Simulation summary

[PET-OMAD-S (machine-learned potential)] NiP2 in Pnnm: shear modulus (Hill average) = 70.22 GPa, Young's modulus (Hill average) = 180.1 GPa, Poisson's ratio (Hill average) = 0.283, longitudinal speed of sound in a polycrystal = 6.844 km/s, transverse speed of sound in a polycrystal = 3.766 km/s, elastic Debye temperature = 525.0 K
[r2SCAN] rock-salt TaC in Fm-3m, +3% uniaxial strain along [110] (remark: doubtful): resistivity at 300 K = 22.7 μΩ cm [lab value: unstrained TaC (fcc, Fm-3m): resistivity 30 μΩ cm (293 K)]
[HSE06] Sr2CaInC in P4/mmm: calculated band gap = 0.00 eV
[PET-MAD-S 1.6 (machine-learned potential)] ordered Sn0.5Ge1.5C in P3m1 (remark: without LO-TO splitting): highest zone-center phonon = 673 cm-1